With HSE06, we obtain for O interstitial near the amorphous La2O3/amorphous SiO2 interface (4.8 Å inward from interface 2 in amorphous SiO2, bonded to 1 O + 1 Si at q = 0 and to 2 Si at q = -2) (remark: one site in one model) a net spin moment (charge state -1) of 1 μB, a length of the O atom's shortest bond, to Si (charge state -1) of 1.649 Å, an intrinsic atomic orbital (IAO) charge of the O atom (charge state -1) of -0.55 e and a largest Hirshfeld spin of one atom, on O (charge state -1) of 0.83 μB.
Calculations on an Se-for-N substitution at a dangling-bond N back-bonded to two Si, near the Si3N4/GaN interface on the polar faces (N-face (000-1) GaN/a-Si3N4 interface 2, 2.5 Å into the Si3N4) with HSE06 (remark: one site in one model) yield a net spin moment (charge state 0) of 0.00 μB, a length of the Se atom's shortest bond, to Si (charge state 0) of 2.203 Å and an intrinsic atomic orbital (IAO) charge of the Se atom (charge state 0) of -0.52 e.
Calculations on a C vacancy with added H near the interface of nitrided SiO2 on the polar faces of 4H-SiC (3.8 Å into the 4H-SiC from interface 1, the Si face, (0001), of 4H-SiC against nitrided SiO2) with HSE06 (remark: one site in one model) yield a net spin moment (charge state +3) of 0.00 μB, a length of the H atom's shortest bond, to Si (charge state +3) of 1.688 Å and an intrinsic atomic orbital (IAO) charge of the H atom (charge state +3) of -0.20 e.
Calculations on Si_Mo–V_S complex in free-standing monolayer 2H-MoS2 with HSE06 (remark: the spin is unsure; may be a broken-symmetry spin state; such sites, shapes and spins missed their lab check) yield a net spin moment (charge -2) of 0.0 μB.
Calculations on C on As's site with added H near the interface of Al2O3 on As-terminated In0.5Ga0.5As(001) (distance from interface 1 3.8 Å, within In0.5Ga0.5As, upper (001) face ending in As and adjoining Al2O3) with HSE06 (remark: one site in one model) yield a net spin moment (charge state -2) of 0.00 μB.
With HSE06, we obtain for O interstitial near the amorphous HfO2/amorphous In3GaZn2O8 interface (5.1 Å deep in the a-HfO2 layer measured from interface 1, with bonds to 3 Hf and 1 O when charged +2, and to 3 Hf when charged -2) (remark: one site in one model; the defect moves or rebonds away from this site) a net spin moment (charge state -2) of 0.00 μB, a length of the O atom's shortest bond, to Hf (charge state -2) of 2.076 Å and an intrinsic atomic orbital (IAO) charge of the O atom (charge state -2) of -0.80 e.
Calculations on the V_S + 2F defect close to the a-HfO2/1L-WS2 interface (defect depth 1.5 Å from interface 1, host monolayer WS2) with HSE06+D3(BJ) (remark: one site in one model) yield a net spin moment (charge state -2) of 0.00 μB.
Calculations on Ge on Ga's site with added H near the interface of Al2O3 on GaN(0001) (3.5 Å into the GaN from interface 1, the Ga face, (0001), of GaN against Al2O3) with HSE06 (remark: one site in one model; the passivant doesn't stay bonded at the defect; its depth differs with its charge) yield a net spin moment (charge state +2) of 0.00 μB.